DFT results

Crystal & Symmetry & Case & Theory & Remark & Result \\
\hline
Ba2CaIrO6 & Fm-3m & Sb substituting for Ir, 1 in 4 & DFT-PBE & not the ground state; doubtful & electronic density of states near the Fermi level (within about 0.4 eV) 0.293 states/eV per atom; total spin magnetic moment of the cell 7.928 μB; maximum atom-resolved spin moment 1.322 μB \\
cubic Be$_{4}$NiSi & F-43m & - & RPBE & doubtful & electronic density of states near the Fermi level (within about 0.4 eV) 0.250 states/eV per atom \\
tetragonal ordered Al$_{0.5}$Ga$_{0.5}$As & P4/mmm & Zn substitutional on Al, on 1 of 8 sublattice sites & PBE+D3(BJ) & - & electronic density of states near the Fermi level (within about 0.4 eV) 0.496 states/eV per atom \\
B20 manganese monosilicide & P2$_{1}$3 & Zn substitutional on Si, doped with 25% zinc & DFT (r2SCAN) & - & electronic density of states near the Fermi level (within about 0.4 eV) 0.452 states/eV per atom; spin polarization near E$_{F}$ -46.55 %; total spin magnetic moment of the cell 10.23 μB; maximum atom-resolved spin moment 2.799 μB \\
Ti3C2Si & P63/mmc & As substituting for Si, 1 in 8 & DFT-PBEsol & - & electronic density of states near the Fermi level (within about 0.4 eV) 0.311 states/eV per atom \\
TiSi & Cmmm & W substituting for Ti, 1 in 16 & DFT (r2SCAN) & - & electronic density of states near the Fermi level (within about 0.4 eV) 0.568 states/eV per atom \\
monoclinic Hf$_{5}$Al$_{2}$C$_{3}$ & C2/m & - & DFT-PBE & - & electronic density of states near the Fermi level (within about 0.4 eV) 0.293 states/eV per atom \\
monoclinic Ag$_{2}$Ni$_{2}$Cd$_{3}$Sn$_{3}$ & Pm & - & AM05 & - & electronic density of states near the Fermi level (within about 0.4 eV) 0.375 states/eV per atom \\